Computed values

revPBE run on Ni3PtPd2Au2 (space group Fmm2) (remark: doubtful: it includes the strain energy of another functional's geometry) finished: energy of mixing from Pt2PdAu and Ni2PdAu in the Pmm2 structure = -24.20 meV/atom